DFT results

- TiNbC2 (#187): HSE06 (remark: without LO-TO splitting) highest zone-center phonon 677 cm⁻¹
- Rh2CdHg3 (#65), -3% strain applied along the [010] axis: r2SCAN (remark: without LO-TO splitting) highest zone-center phonon 161 cm⁻¹